{"compound": "fluorite-type barium chloride", "system": "(111) face, 16.7 Å thin film", "method": "r²SCAN", "electron affinity χ [eV]": 1.36}
{"compound": "monoclinic ZrO2", "space_group": "P21/c", "system": "(001) surface, 7.8 Å film", "method": "HSE06@PBE", "electron affinity χ [eV]": 2.55, "experiment": "ZrO2 (phase not stated): electron affinity 2.4 eV"}
{"compound": "Li2PdH4", "space_group": "I4/mmm", "system": "(101) surface, 14.7 Å film", "method": "LDA", "electron affinity χ [eV]": 4.23}
{"compound": "Ga5As4Sb", "space_group": "Cm", "system": "(010) surface, 8.3 Å film", "method": "r²SCAN", "electron affinity χ [eV]": 3.78}